DFT results

Compound & Method & Remark & Distance to the nearest Ru atom (at the easiest hop's saddle) [Å] & Height above the clean surface's outermost atom (at the easiest hop's saddle) [Å] & Bader charge (at the easiest hop's saddle) [e] & Magnitude of its Hirshfeld spin moment (at the easiest hop's saddle) [μB] \\
\hline
adsorbed Mo monomer on S-modified Ru(0001) (¼ ML S) & r2SCAN+rVV10 & the added element's arrangement is assumed & 2.21 & 0.16 & 0.70 & 0.00 \\